Computed values

ThCr2Si2-type SmCo₂P₂ (+0.8% uniaxial strain parallel to [001]) was studied in DFT-PBEsol, where its density of states N(E) averaged over approximately E<sub>F</sub> ± 0.2 eV equals 2.095 states/eV per atom, its spin polarization P close to the Fermi level equals 79.77 %, its maximum local spin moment equals 5.310 Bohr magnetons, its total energy per atom referenced to zero strain equals 0.357 meV atom⁻¹ and its uniaxial stress (tension positive) equals 0.766 GPa.

Within DFT-PBEsol, Ge₄MoTaTi₄Zr₂ [I4mm, tetragonal] is found to have a density of states N(E) averaged over approximately E<sub>F</sub> ± 0.4 eV of 0.716 states/eV per atom, a modulus of rigidity (Hill average) of 62.86 GPa, a VRH-averaged elastic modulus E of 166.6 GPa, a stiffness matrix element C11 of 282.0 GPa, a stiffness matrix element C12 of 79.33 GPa and a stiffness matrix element C13 of 99.69 GPa.

VTiTaO<sub>6</sub> [P4<sub>2</sub>nm] was studied in DFT-PBEsol, where its net magnetization equals 0.2 Bohr magnetons per atom.

Within PET-MAD-S 1.6 (machine-learned potential), Cd2SnSe3S [Cm] (+1.2% uniaxial strain along [001]) is found to have a total energy per atom referenced to zero strain of 0.516 meV atom⁻¹ and a uniaxial stress (tension positive) of 0.460 GPa.